Calculated properties

4H-GaSe, sheet, N = 3 layers by r²SCAN+D3(BJ) => electron affinity 3.72 eV [lab value: GaSe (phase not stated): electron affinity 3.35 eV]